First-principles data

According to PBEsol, $\mathrm{Si_{As}}$ in orthorhombic AsGa$_4$N$_2$P in No. 38 (1 in 6) (remark: doubtful) has a substitution energy of 1.03 eV.